{"compound": "MgCoCr4O8", "space_group": "F-43m, no. 216", "method": "the spin-polarised Bethe-Salpeter equation (on G0W0's levels from HSE06)", "energy of the lowest d-d exciton by the Bethe-Salpeter equation [eV]": 0.43}
{"compound": "Ba2AlOsF12", "space_group": "R-3, no. 148", "method": "the spin-polarised Bethe-Salpeter equation (on G0W0's levels from HSE06)", "energy of the lowest d-d exciton by the Bethe-Salpeter equation [eV]": 4.42}
{"compound": "CuTiO3", "space_group": "P-1, no. 2", "method": "the spin-polarised Bethe-Salpeter equation (on G0W0's levels from HSE06)", "energy of the lowest d-d exciton by the Bethe-Salpeter equation [eV]": 1.34}